{"compound": "tantalum molybdenum nitride (TaMoN2)", "space_group": "P-3m1, trigonal", "system": "(11-20) surface plane, 4.3 Å thin film", "method": "GGA-PBEsol", "surface energy [J/m2]": 2.9}
{"compound": "CaIrNi", "space_group": "C2/m", "system": "neutral Ir-on-Ni antisite, 36-atom cell, from the pure elements", "method": "r²SCAN", "formation energy [eV]": -0.5}
{"compound": "Sc3Zr intermetallic", "space_group": "P63/mmc, hexagonal", "system": "(0001) surface plane, 10.1 Å thin film", "method": "SevenNet-0 (machine-learned potential)", "surface energy [J/m2]": 1.0}
{"compound": "rubidium potassium platinum telluride (RbKPtTe2)", "space_group": "Imm2, orthorhombic", "system": "Na(Rb), 1 out of 8", "method": "r2SCAN+rVV10+SOC", "remark": "doubtful: it includes the strain energy of another functional's geometry", "substitution energy [eV]": 0.6}
{"compound": "silver tin antimonide (AgSn5Sb4)", "space_group": "I4/mmm, tetragonal", "system": "(100) surface plane, 12.0 Å thin film", "method": "HSE", "density of states within about 0.2 eV of the Fermi level [states/eV per atom]": 0.320}
{"compound": "MoSn5 intermetallic", "space_group": "I4/mcm, tetragonal", "method": "GGA-PBEsol", "density of states within about 0.4 eV of the Fermi level [states/eV per atom]": 0.278, "shear modulus (Hill average) [GPa]": 48.10, "Young's modulus (Hill average) [GPa]": 121.0, "elastic constant C11 [GPa]": 147.2, "elastic constant C12 [GPa]": 39.03, "elastic constant C13 [GPa]": 49.20}
{"compound": "MnCo2Ga3 intermetallic", "space_group": "P4/mmm, tetragonal", "system": "(110) surface plane, 3.9 Å thin film", "method": "GGA-PBEsol", "mean distance to the nearest neighbour [Å]": 2.475, "distance between the film's outermost nuclei [Å]": 2.461, "shortest distance between two atoms [Å]": 2.425}
{"compound": "magnesium beryllium zinc telluride (MgBeZn2Te4)", "space_group": "P3m1, trigonal", "system": "V(Te)⁰ (next to 3 Mg and 1 Zn), 32 atoms per supercell", "method": "HSE", "calculated widest gap near the Fermi level [eV]": 1.911, "calculated gap between filled and empty levels [eV]": 1.911}
{"compound": "Y6RuSb2", "space_group": "P-62m", "system": "neutral Y vacancy (11-fold site), 27-atom cell, from the pure elements", "method": "PET-OMAD-S (machine-learned potential)", "formation energy [eV]": 2.0}
{"compound": "Ir5Pt intermetallic", "space_group": "Cmmm, orthorhombic", "system": "(010) surface plane, 11.6 Å thin film", "method": "HSE", "remark": "doubtful: it includes the strain energy of another functional's geometry", "surface energy [J/m2]": 3.6}
{"compound": "strontium gold germanide (Sr3Au2Ge2)", "space_group": "C2/m, monoclinic", "method": "PET-OMAD-S (machine-learned potential)", "lowest optical phonon at the zone centre (negative if imaginary) [cm⁻¹]": 63.83}
{"compound": "calcium copper nitride (Ca2CuN2)", "space_group": "I4/mmm, tetragonal", "system": "N(Cu)⁰, 25 atoms per supercell", "method": "r²SCAN", "remark": "doubtful: the average over energy may be far from the value at the Fermi level itself, and can even change the other way", "density of states within about 0.4 eV of the Fermi level [states/eV per atom]": 0.376}